Formula  Symmetry  Case  Theory  Remark  Charge transition level ε(0/-1) relative to the VBM at -2% biaxial strain in the (001) plane, most favorable defect orientation [eV]
diamond-cubic Ge  No. 227  N_Ge-Sn_Ge complex, charge-state-specific ground-state geometry  hybrid DFT (HSE06)  it may have changed its form  0.199